Compound  Functional  Remark  Barrier height from the adsorbed reactant to the transition state [eV]
elementary step CHCHO* + * → HCO* + CH* on Ru(10-11)  optB88-vdW//rev-vdW-DF2  the same calculation in rev-vdW-DF2 missed its lab check  0.76
the reaction (Cp)* → cyclo[CCHCHCHCH]* + H* on Mo(111)  r2SCAN+rVV10//rev-vdW-DF2  the same calculation in rev-vdW-DF2 missed its lab check  0.99
H-transfer step from adsorbed CHCCCH2CHC to the Rh(211) surface, CHCCCH2CHC* → CHCCCHCHC* + H*  r2SCAN+rVV10//rev-vdW-DF2  the same calculation in rev-vdW-DF2 missed its lab check; the slab's lower magnetic state isn't used  0.98